Calculations on Au2 Co1 La6 Pt1 (No. 14) with DFT (r2SCAN) yield a states at Fermi level with spin-orbit coupling of 1.03 per eV per atom.
Calculations on Al1 Pt1 Sm1 (No. 62) with DFT (r2SCAN) yield a states at Fermi level with spin-orbit coupling of 0.56 per eV per atom.